Calculated properties

Formula; Space group; Case; Method; Remark; Result
interstitial Mo in amorphous GeSe; -; mean of per-cell minimum-energy sites; DFT (r2SCAN); "not checked against measurements; a learned potential made the glass; an electronic state is unsure; inside a band"; transition level above valence band (+6/+5) -0.54 eV
zircon (O4SiZr); -; N_O-V_O complex, lowest-energy configuration for each charge state; DFT (r2SCAN); "the spin is unsure; the pair may not be bound; its two charges lie on unlike sites or axes; one charge would lose its carrier to a band; not checked against measurements"; "transition level above valence band (-1/-3) 5.45 eV; pressure coefficient of the transition level's height above the valence band (-1/-3) 20 meV/GPa; pressure coefficient of the transition level's depth below the conduction band (-1/-3) 7 meV/GPa"
Ca adatom on a freestanding 2H-WS2 monolayer; -; -; hybrid DFT (HSE06); such values missed their lab check; "transition level above valence band (+2/+1) 0.60 eV; transition level below conduction band (+2/+1) 1.76 eV; transition level relative to the vacuum level (+2/+1) -5.51 eV"
4H-CSi; -; Sc_Si-C_i complex, Si(k) site, total magnetization 0 μ_B (q = +1) and 1 μ_B (q = 0); HISS; this method missed its lab check; "transition level above valence band (+1/0) 1.81 eV; transition level below conduction band (+1/0) 1.87 eV"
aluminum adatom on free-standing single-layer 1T-SnS2; -; -; rev-vdW-DF2; "the adatom has sunk in, nearly as a split interstitial; such values missed their lab check"; "transition level above valence band (+2/+1) -0.43 eV; transition level below conduction band (+2/+1) 1.91 eV; transition level relative to the vacuum level (+2/+1) -7.37 eV"
wurtzite BeO; P63mc; Au on Be's site; DD-RSH-CAM; "spin-orbit coupling matters here, and is left out; less sure for a partly filled d or f shell; the host's gap may be too wide; this method missed its lab check"; "transition level above valence band (-1/-3) 9.51 eV; transition level below conduction band (-1/-3) 2.15 eV"
GaInO4Zn; #10; Hf_In-V_Ga complex, cations ordered, In site with 6 O at a mean 2.19 Å, net moment 0 μB at charge +2 and 1 μB at charge +1, taken in its metastable configuration at charge +2 and at charge +1; DFT (r2SCAN); "the same atoms are lower as another defect; the spin is unsure; may be a broken-symmetry spin state; this method missed its lab check"; "transition level above valence band (+2/+1) 0.16 eV; transition level below conduction band (+2/+1) 1.63 eV"
α-quartz O2Si; -; C_O-V_O complex, spin state with total moment 0 μB for defect charge +2 and 1 μB for defect charge +1; DD-r2SCAN; an unsure charge correction; "transition level above valence band (+2/+1) 2.55 eV; transition level below conduction band (+2/+1) 8.03 eV"
ordered inverse spinel O4SnZn2; #91; Na_Sn; DD-RSH-CAM; the host's gap may be too wide; "transition level above valence band (-2/-3) 3.39 eV; transition level below conduction band (-2/-3) 1.39 eV"
ordered In0.25Al0.75As; #215; Si_i, alloy with an ordered atomic arrangement; DD-RSH-CAM; "a lower state may be missing; the guest may have taken a host atom's site; this method missed its lab check"; "transition level above valence band (+4/+2) 0.35 eV; transition level below conduction band (+4/+2) 1.90 eV"
β-N4Si3; -; Ta_i, spin state with total moment 2 μB for defect charge +1 and 1 μB for defect charge 0; DFT (r2SCAN); this method missed its lab check; "transition level above valence band (+1/0) 3.03 eV; transition level below conduction band (+1/0) 1.96 eV"
monoclinic O2Zr; -; Au_Zr, spin state with total moment 0 μB for defect charge -1 and 1 μB for defect charge -2; DFT (r2SCAN); this method missed its lab check; "transition level above valence band (-1/-2) 2.64 eV; transition level below conduction band (-1/-2) 1.51 eV"
YAG (Al5O12Y3); -; Ni_i; G₀W₀@r2SCAN + r2SCAN relaxation energies; "a lower state may be missing; less sure for a partly filled d or f shell; the host's gap may be too narrow; not converged with the cell's size; not checked against measurements"; transition level above valence band (+1/0) 4.90 eV
bixbyite O3Y2; -; Ca_Y-F_O complex, lowest-energy configuration for each charge state; HSEsol; not checked against measurements; "transition level above valence band (+1/0) 0.29 eV; pressure coefficient of the transition level's height above the valence band (+1/0) -8 meV/GPa; pressure coefficient of the transition level's depth below the conduction band (+1/0) 35 meV/GPa"
cubic Dy2O3; -; Pd_i; DD-RSH-CAM; "a lower state may be missing; less sure for a partly filled d or f shell; the host's gap may be too wide; this method missed its lab check"; "transition level above valence band (+4/+3) 1.37 eV; transition level below conduction band (+4/+3) 5.36 eV; transition level above valence band (+3/+2) 1.61 eV; transition level below conduction band (+3/+2) 5.11 eV; transition level above valence band (+2/+1) 2.90 eV; transition level below conduction band (+2/+1) 3.83 eV"
Al7BN8; #8; Gd_Al, ordered alloy, Wyckoff position 4b, coordinated by 4 N at an average distance of 1.90 Å; r2SCAN with HSE06 band edges; "a charge may not be stable; the carriers may be the host's own; the host's gap may be too narrow; 4f levels left out"; "transition level above valence band (-1/-2) 4.86 eV; transition level below conduction band (-1/-2) 0.23 eV"
α-Al2O3; -; N_O-V_O complex, spin state with total moment 0 μB for defect charge +1 and 1 μB for defect charge 0; DFT (r2SCAN); this method missed its lab check; "transition level above valence band (+1/0) 3.24 eV; transition level below conduction band (+1/0) 3.91 eV"
Al2MgO4 spinel; -; Ce_Al; hybrid DFT (HSE06); "less sure for a partly filled d or f shell; a charge may not be stable; the host's gap may be too narrow; not checked against measurements"; "transition level above valence band (0/-1) 7.09 eV; transition level below conduction band (0/-1) 0.09 eV"
m-HfO2; -; S_O-Y_Hf complex, lowest-energy configuration for each charge state; hybrid DFT (HSE06); not checked against measurements; "transition level above valence band (+3/+1) 1.71 eV; pressure coefficient of the transition level's height above the valence band (+3/+1) -5 meV/GPa; pressure coefficient of the transition level's depth below the conduction band (+3/+1) 5 meV/GPa"
substitutional Os on the Pd site in a freestanding pentagonal PdSe2 monolayer; -; -; dielectric-dependent range-separated hybrid r2SCAN; such values missed their lab check; "transition level above valence band (+1/0) 0.29 eV; transition level below conduction band (+1/0) 2.51 eV; transition level relative to the vacuum level (+1/0) -6.01 eV; transition level above valence band (0/-1) 1.96 eV; transition level below conduction band (0/-1) 0.85 eV; transition level relative to the vacuum level (0/-1) -4.34 eV"
cubic O3SrTi; #221; Ba_Ti; r2SCAN with HSE06 band edges; "the host's gap is unsure; the carriers probably lie mostly on the host's atoms"; "transition level above valence band (0/-2) 1.48 eV; transition level below conduction band (0/-2) 1.86 eV"
diamond cubic Si; -; Bi_Si-Zn_Si complex, lowest-energy configuration for each charge state; hybrid DFT (HSE06); -; "transition level above valence band (0/-1) 0.30 eV; pressure coefficient of the transition level's height above the valence band (0/-1) -4 meV/GPa; pressure coefficient of the transition level's depth below the conduction band (0/-1) -14 meV/GPa"
sellaite (F2Mg); -; Ir_Mg; DD-RSH-CAM; "spin-orbit coupling matters here, and is left out; less sure for a partly filled d or f shell; the host's gap may be too wide"; "transition level above valence band (+2/+1) 4.71 eV; transition level below conduction band (+2/+1) 9.51 eV; transition level above valence band (+1/0) 8.79 eV; transition level below conduction band (+1/0) 5.42 eV; transition level above valence band (0/-1) 10.70 eV; transition level below conduction band (0/-1) 3.52 eV"
zinc-blende AlAs; -; Si_Al-Te_As complex, lowest-energy configuration for each charge state; DD-r2SCAN; "the pair may not be bound; not checked against measurements"; "transition level above valence band (+2/0) 1.41 eV; pressure coefficient of the transition level's height above the valence band (+2/0) -1 meV/GPa; pressure coefficient of the transition level's depth below the conduction band (+2/0) -17 meV/GPa"
zircon-type HfO4Si; -; Au_i; DD-RSH-CAM; "a lower state may be missing; spin-orbit coupling matters here, and is left out; the carriers may be the host's own; less sure for a partly filled d or f shell; this method missed its lab check"; "transition level above valence band (+3/+2) 2.01 eV; transition level below conduction band (+3/+2) 6.88 eV; transition level above valence band (+2/+1) 2.68 eV; transition level below conduction band (+2/+1) 6.22 eV; transition level above valence band (+1/-1) 5.72 eV; transition level below conduction band (+1/-1) 3.17 eV"
ordered Ga0.125Al0.875N; #8; Pd_i, alloy with an ordered atomic arrangement; hybrid DFT (HSE06); "a lower state may be missing; not converged with the cell's size; less sure for a partly filled d or f shell; the host's gap may be too narrow; this method missed its lab check"; "transition level above valence band (+1/0) 1.85 eV; transition level below conduction band (+1/0) 3.38 eV"
ceria (CeO2); #225; Cr_i; r2SCAN with HSE06 band edges; "a lower state may be missing; less sure for a partly filled d or f shell; r2SCAN misplaces the host's 4f levels; an unsure finite-size correction; a charge may not be stable; the host's gap may be too narrow"; "transition level above valence band (+6/+5) 0.42 eV; transition level below conduction band (+6/+5) 3.21 eV; transition level above valence band (+5/+4) 0.61 eV; transition level below conduction band (+5/+4) 3.02 eV"
wurtzite OZn; -; C_O, spin state with total moment 0 μB for defect charge +4 and 1 μB for defect charge +3; HISS; "the same atoms are lower as another defect; one charge is never the lowest (negative U); an unsure charge correction; this method missed its lab check"; "transition level above valence band (+4/+3) 1.95 eV; transition level below conduction band (+4/+3) 1.52 eV"
HfZrO4; Cmmm; In on Zr's site; hybrid DFT (HSE06); "the host's gap may be too narrow; not checked against measurements"; "transition level above valence band (+1/-1) 0.52 eV; transition level below conduction band (+1/-1) 4.84 eV"
Se at the Ge site of monolayer GeSe in its puckered, phosphorene-type phase (free-standing); -; -; hybrid DFT (HSE06); "the same atoms are lower as another defect; a charge is only barely stable; such values missed their lab check"; "transition level above valence band (0/-1) 0.99 eV; transition level below conduction band (0/-1) 0.92 eV; transition level relative to the vacuum level (0/-1) -4.12 eV"
hexagonal La2O3; #164; Y_La-Y_La complex, lowest-energy configuration for each charge state; hybrid DFT (HSE06); "its two charges lie on unlike sites or axes; not checked against measurements"; "transition level above valence band (0/-1) 5.19 eV; pressure coefficient of the transition level's height above the valence band (0/-1) 18 meV/GPa; pressure coefficient of the transition level's depth below the conduction band (0/-1) -13 meV/GPa"
3C-GaP; -; Sb_Ga, lowest-energy configuration for each charge state; DFT (r2SCAN); not checked against measurements; "transition level above valence band (+2/+1) 0.70 eV; pressure coefficient of the transition level's height above the valence band (+2/+1) 11 meV/GPa; pressure coefficient of the transition level's depth below the conduction band (+2/+1) -30 meV/GPa"